At the scalar-relativistic MP2 level, a pair of neutral B and La atoms in vacuum (lowest electronic state found, relative to the separate atoms) (remark: not checked against measurements) shows an interatomic potential at 0.15 Å of 9265.2 eV, an interatomic potential at 0.2 Å of 5350.4 eV, an interatomic potential at 0.25 Å of 3309.2 eV, an interatomic potential at 0.3 Å of 2177.1 eV, an interatomic potential at 0.35 Å of 1513.2 eV and an interatomic potential at 0.4 Å of 1094.0 eV.
At the optB88-vdW//r2SCAN+rVV10 level, the reaction Mo(CO)6 → Mo(CO)5* + CO* at a full inhibitor layer of 2,2,6,6-tetramethyl-3,5-heptanedione (enol) (bound by Hthd → C11H19O2* + ½ H2; 1.3 per nm²) on clean W(110) (1.48 nm² cell) (remark: not checked against measurements; from a constrained structure, not a true saddle; the top may be a constrained point on the way into the layer) shows a transition-state energy relative to the separated reactants of 0.73 eV and an E_TS(inhibited) − E_TS(uninhibited), each at its best site of 5.23 eV.
At the transition-state theory on HSE06-D3(BJ)//r2SCAN+rVV10 level, the reaction [C2H3O2]* + Hf(NMe2)4 → NMe2* + [C2H3O2]Hf(NMe2)3* (Hf(NMe2)4 = tetrakis(dimethylamido)hafnium) at a full inhibitor layer of acetic acid (bound by AcOH + OH* → C2H3O2* + H2O; 5.6 per nm²) on Cu2O(100) with 5.6×10¹⁴ cm⁻² bridging OH (copper native oxide model) (1.43 nm² cell, gas at 10 Pa) (remark: not checked against measurements; an unconfirmed saddle; with estimated vibrations) shows an Arrhenius activation energy of the reaction from the adsorbed state at 250 °C of 1.48 eV, a log10 of the rate constant from the adsorbed state in s⁻¹ at 250 °C of -1.1 and a log10 of the gross forward rate per site in s⁻¹ at 250 °C, not corrected for the reverse reaction of -18.1.
At the harmonic transition-state theory on optB88-vdW//rev-vdW-DF2 level, the step in which adsorbed CH3C(O)CHC(CH2)O and adsorbed O react to give adsorbed CH2C(O)CHC(CH2)O and adsorbed OH on Rh(211) (remark: the same calculation in rev-vdW-DF2 missed its lab check on barriers; the barrier may be too low, as DFT didn't follow the whole path) shows a log10 of the site-normalized forward rate constant in s⁻¹ at unit coverages, 200 °C of 3.7, a log10 of the site-normalized forward rate constant in s⁻¹ at unit coverages, 300 °C of 5.2, a log10 of the site-normalized forward rate constant in s⁻¹ at unit coverages, 400 °C of 6.3 and a log10 of the reverse rate constant in s⁻¹ at 300 °C, per site at unit coverages of 2.7.
According to transition-state theory on r2SCAN+rVV10, the reaction [C4H9N]H* + Ru(EtCp)2 → [C4H9N]Ru(EtCp)* + EtCpH (Ru(EtCp)2 = bis(ethylcyclopentadienyl)ruthenium) at a full inhibitor layer of butylamine (bound by BuNH2 → C4H10N* + ½ H2; 5.6 per nm²), less one molecule per cell, on clean TiN(100) (1.78 nm² cell, gas at 10 Pa) (remark: not checked against measurements; a lower path may exist; from a constrained structure, not a true saddle; with estimated vibrations) has an Arrhenius activation energy of the reaction from the adsorbed state at 250 °C of 6.17 eV, a log10 A (s⁻¹), reaction from the adsorbed state, 250 °C of 13.5, a log10 of the rate constant from the adsorbed state in s⁻¹ at 250 °C of -46.0 and a decadic logarithm of the reaction probability per incident molecule at 250 °C of -56.7.
At the LDA on r2SCAN+rVV10 geometries level, a free-standing (111) film of 2 cation layers cut from cubic (Fm-3m) ZrO2 (bare, held to its symmetry) (remark: not checked against measurements) shows a parent-crystal ΔE vs. bulk monoclinic (P21/c) of 94.9 meV per cation.
At the r2SCAN (VASP) level, As_Sb at the ISF on the (111) plane in AlSb in F-43m (charge 0, relative to its site in the bulk) (remark: not checked against measurements) shows a relative energy of the site in a hexagonally stacked layer 0.5 Å from the fault centre towards the anion-terminated face of 0.021 eV, a site energy ΔE in a hexagonal (h) stacking environment, 3.1 Å from the centre of the planar defect towards the cation-terminated face of 0.016 eV, a relative defect energy ΔE at a cubic (k) site 4.0 Å from the fault mid-plane towards the anion-polar face of 0.007 eV and a relative defect energy ΔE at a cubic (k) site 11.2 Å from the fault mid-plane towards the anion-polar face of 0.000 eV.
At the harmonic transition-state theory on r2SCAN+rVV10//rev-vdW-DF2 level, W(OH)* → W* + OH* on Si-terminated WSi2(112) in its tetragonal structure (remark: the same calculation in rev-vdW-DF2 missed its lab check on barriers) shows a log10 k_fwd (s⁻¹) at 200 °C of -9.0, a log10 k_fwd (s⁻¹) at 300 °C of -5.3, a log10 k_fwd (s⁻¹) at 400 °C of -2.6 and a log10 of the reverse rate constant in s⁻¹ at 300 °C, per site at unit coverages of 0.9.
At the binary-encounter-Bethe (BEB) theory on Hartree-Fock orbitals with an ωB97M-V threshold level, gaseous Al(vinyl)Cl2 (name: dichloro(vinyl)aluminium) (remark: not checked against measurements) shows a k_ion (Maxwellian electrons, k_BT = 2 eV) of 2.1e-16 m³/s, a k_ion (Maxwellian electrons, k_BT = 3 eV) of 2.2e-15 m³/s, a k_ion (Maxwellian electrons, k_BT = 5 eV) of 1.6e-14 m³/s and a k_ion (Maxwellian electrons, k_BT = 10 eV) of 9e-14 m³/s.
At the unimolecular rate theory on ωB97M-V//PBE0-D3(BJ) level, gaseous Al(C2H5)2(CH3O) (10 Pa in 100 Pa of N2) (remark: this method missed its lab check on main-group rates) shows a lg(k/s⁻¹) at 100 °C, total for one-step unimolecular decomposition of -9.0, a lg(k/s⁻¹) at 200 °C, total for one-step unimolecular decomposition of -4.4, a lg(k/s⁻¹) at 300 °C, total for one-step unimolecular decomposition of -1.4, a lg(k/s⁻¹) at 400 °C, total for one-step unimolecular decomposition of 0.7 and a decomposition temperature at a total one-step unimolecular rate of 0.01 s⁻¹ of 275 °C.
At the r2SCAN level, a-SiO2 with one OH per six Si and one extra La atom (mean over cells' lowest sites) (remark: not checked against measurements; the glass is a bond-switching model) shows an ε(+3/+1) − E_v of 1.58 eV and an ε(+1/0) − E_v of 5.71 eV.
At the ωB97X-D3(BJ) level, gaseous Zr(OtBu)2⁻ (doublet, anion of: bis(tert-butoxo)zirconium) shows a zero-point vibrational energy (ZPVE) of 6.814 eV.
According to r2SCAN molecular dynamics, one impact of a neutral 35 eV Ar atom on rearranged form of amorphous SiO2 with F (incident along the normal, aimed at a point 0.1 Å from the middle of the widest gap between the top atoms, on a line that passes 1.84 Å from F 0.5 Å below the top and 1.56 Å from O 1.2 Å below the top, slab at 0 K, depths below the host's highest atom, negative above it) (remark: one trajectory, not a mean; a learned potential made the glass) has an instantaneous penetration depth of the projectile at 33 fs of 1.66 Å, an instantaneous penetration depth of the projectile at 38.9 fs of 2.25 Å, an instantaneous penetration depth of the projectile at 48.6 fs of 3.02 Å, an instantaneous penetration depth of the projectile at 76.9 fs of 3.73 Å, an instantaneous penetration depth of the projectile at 207.7 fs of 2.81 Å and an instantaneous penetration depth of the projectile at 318.2 fs of 0.53 Å.
According to PBEsol, a copper interstitial defect in cubic InP in F-43m (charge +1) (remark: rough, as an atom is too loosely held to be harmonic) has a force constant k of the Cu–P stretch (3 nearest P atoms) of 2.2 eV/Å², a force constant k of the Cu–In stretch (3 nearest In atoms) of 1.8 eV/Å², a Cu–P stretching force constant for the 4th nearest P atom of -0.4 eV/Å² and a Cu–In stretching force constant for the 4th to 6th nearest In atoms of 0.4 eV/Å².
According to rev-vdW-DF2, the reaction Ta(N(CH3)2)(NH3)* → Ta(N(CH3)2)* + NH3* on N-terminated ε-TaN(10-11) (remark: this method puts whole depositions too far uphill) has a reaction energy E_rxn, non-interacting separate adsorbates of -0.31 eV.
According to ωB97M-V/SMD//B3LYP-D4, the first transition state in the aqueous cleavage of the Si-Si bond of SiH2(SiH3)-SiH3 (a cluster model of silicon) by HO2⁻ (keeping its O-O bond) (3 further explicit waters, etchant at 1 mol/L, associative path; at this point: Si-O forms) has a Wiberg bond order between the central Si and the leaving Si of 1, an IAO-derived charge of the silicon center of 0.27 e, a partial charge on the leaving silicon from intrinsic atomic orbital analysis of 0.39 e and a Wiberg index of the developing Si···O bond of 0.15.
At the r2SCAN level, O vacancy in low-density a-InGaZnO4 (density 4.75 g/cm³) (168-atom sample no. 8) (remark: a learned potential made the glass; not checked against measurements; the RPA puts such levels lower in energy; corrected for the glass's own relaxation) shows a thermodynamic (+2/0) level measured downwards from the conduction band minimum, with the site optimized separately for each charge state of -0.15 eV.
At the r2SCAN level, B-substituted wurtzite AlN (16.7% cation-site substitution) ((0001) film at 0% biaxial strain, one quasi-random Al40B8N48 cell, uniform polarization reversal through the layered hexagonal structure) (remark: not checked against measurements) shows a ferroelectric switching energy barrier of 359.0 meV per formula unit and an end-point energy difference of the switching path (final minus initial) at fixed dopant arrangement of 1.5 meV per formula unit.
According to B3LYP-D4/C-PCM, the first transition state in the aqueous cleavage of the Si-Si bond of SiH(SiH3)(OH)-SiH3 (a cluster model of silicon) by HF (3 further explicit waters, etchant at 1 mol/L, associative path; at this point: Si-F forms and 2 H transfers) has an interatomic distance r(Si-Si) for the bond to the departing group of 2.345 Å, an imaginary-mode frequency ν_i (magnitude) of 453 cm⁻¹, an interatomic distance r(Si-F) for the developing bond of 2.070 Å and a ∠(forming bond, bond to LG) of 83 deg.
At the PBE0-D3(BJ)//ωB97X-D3(BJ) level, gaseous SiMe3 (name: trimethylsilyl radical) (remark: this method's mean absolute error is over its lab check's limit) shows an adiabatic electron affinity (EA_a) of 0.72 eV.
According to r2SCAN+rVV10, the reaction 1/2 H2(g) → H(surface) on nickel (111) surface, bare before adsorption, with 1.6 × 10¹⁴ H atoms/cm² adsorbed (0.62 nm² cell) (remark: this method missed its lab check) has a coverage-averaged reaction energy, 0 → this coverage of -0.53 eV.
At the HSE06 level, a Ge dangling bond bonded to two Si atoms and one Ge atom near the interface between SiO2 and fully relaxed Si0.5Ge0.5(001) (0.5 Å into the Si0.5Ge0.5 from interface 2) (remark: one site in one model; one charge is only metastable; this method failed its lab check on Si and SiC) shows an energy of the +1/0 transition level relative to the valence-band edge of Si0.5Ge0.5 of -0.48 eV, a conduction band minimum of Si0.5Ge0.5 minus the (+1/0) charge transition level of 1.41 eV, a +1/0 CTL referenced to the VBM of amorphous SiO2 of 3.78 eV and a trap depth below the conduction band of amorphous SiO2, +1/0 transition of 3.69 eV.
According to ωB97M-V//ωB97X-D3(BJ), the gas-phase dissociative electron attachment e⁻ + GaMe(vinyl) → Ga(vinyl)⁻ + CH3 (remark: not checked against measurements) has a 0 K thermochemical threshold energy of 1.36 eV.
At the B3LYP-D4/C-PCM with no outer waters level, the aqueous species CoCl3(H2O)3⁻ (distorted octahedral, quartet) shows a length of the O–H bond to the most positive H atom of 0.972 Å, a zero point energy E_ZP of 197.4 kJ mol⁻¹ and a ligancy of Co of 6.
At the DD-PBE0 on HSE06 geometries level, a substitutional carbon impurity at the nitrogen site neighboring an oxygen interstitial defect in β-N4Si3 (charge 0, spin 1/2, on the N site with 3 Si at a mean 1.74 Å, about Cs symmetry, nucleus: N with 3 Si at 1.72 to 1.75 Å, 2.61 Å from the atom with the most spin, mean of 2 alike) shows a ¹⁴N isotropic hyperfine coupling constant of -0.83 MHz, a ¹⁴N anisotropic hyperfine constant b (A∥ = a + 2b) of 0.43 MHz, a ¹⁴N nuclear quadrupole coupling constant of -2.54 MHz and a site spin magnetisation (Voronoi-cell integration) of 0.005 electrons.
According to B3LYP-D4/C-PCM with 12 explicit outer waters, the aqueous species Ru(NH2OH)2(OH)(H2O)3²⁺ (octahedral, doublet, ligand bound by 2 amine N, protonated at O on N ×2; ligand, in any protonation state: hydroxylamine) has an average distance from ruthenium to the coordinated amino nitrogen of 2.072 Å, an average ruthenium–hydroxide bond distance of 1.965 Å, an average Ru–OH₂ bond length of 2.115 Å, a number of hydrogen bonds accepted from the solute by outer-shell water molecules of 9 and a number of HOH···solute hydrogen bonds from the outer waters of 4.
According to LDA, an antiparallel bilayer of SnS2 on ZrS2 midway between AbC AcB and AbC BaC stacking (sites lettered from the bottom, anions in capitals, strained to a common lattice) (remark: not checked against measurements) has an E_tot − E_tot(AbC AcB stacking) of 25.51 meV per unit cell, a vdW gap d_vdW (atomic plane to atomic plane) of 2.933 Å and a Δφ (electrostatic potential in vacuum, above minus below) of 35.7 mV.
According to rev-vdW-DF2, the reaction Ru(cyclo[CCHCHCHCH])(Cp)* → Ru(Cp)* + cyclo[CCHCHCHCH]* on Al-terminated RuAl(100) (remark: this method missed its lab check) has an activation energy from the adsorbed reactant of 0.68 eV.
According to rev-vdW-DF2//r2SCAN+rVV10, the reaction Zr* + 4 F* + 4 SiCl4(g) → Zr vacancy + ZrCl4(g) + 4 SiFCl3(g) at a top Zr atom (originally bonded to already come out onto the surface, 6.4 Å from its site, and has 6 F) on fluorinated m-ZrO2(-111), F areal density 18.0 × 10¹⁴ cm⁻² (in a rebuilt form of the surface, 1.33 nm² cell) (remark: r2SCAN+rVV10 missed its lab check on which materials etch; the surface has many rebuilt forms, and lower ones may exist; the surface is metastable, as it has a lower form) has a total reaction energy per atom removed of 0.98 eV.
According to r2SCAN+rVV10, an isolated Pb atom on suspended single-layer h-BN with a V_B defect whose 3 nearest-neighbour atoms are replaced by O (at the transition state for passing through) has a shortest Pb–B interatomic distance of 2.48 Å and a ΔE_def(sheet) of 8.58 eV.
According to harmonic transition-state theory on RPBE//rev-vdW-DF2, the surface reaction HCOOH_ads → HCOO_ads + H_ads on single-crystal Ru(10-15) has a log10 k_fwd (s⁻¹) at 200 °C of 11.8, a log10 k_fwd (s⁻¹) at 300 °C of 12.3, a log10 k_fwd (s⁻¹) at 400 °C of 12.6, a log10 of the reverse rate constant in s⁻¹ at 300 °C, per site at unit coverages of -0.6 and a log10 of the reactive sticking coefficient at 300 °C of -0.7.
At the transition-state theory on r2SCAN+rVV10 level, the reaction [O]* + MoCl5 → Cl* + [O]MoCl4 at a full inhibitor layer of butanoic acid (bound by nPrCOOH → C4H7O* + O* + ½ H2; 3.9 per nm²) on clean Mo(110) (1.54 nm² cell, gas at 10 Pa) (remark: not checked against measurements; with estimated vibrations) shows a lg(k_rev/s⁻¹), T = 400 °C of 7.0, an E_a for desorption of the gaseous product (Arrhenius, 400 °C) of 1.45 eV, a log10 of the prefactor of desorption of the gaseous product in s⁻¹ at 400 °C of 17.7, a log10 k in s⁻¹ for the product desorption step at 400 °C of 6.9 and a decadic logarithm of the reaction probability per incident molecule at 400 °C of -1.5.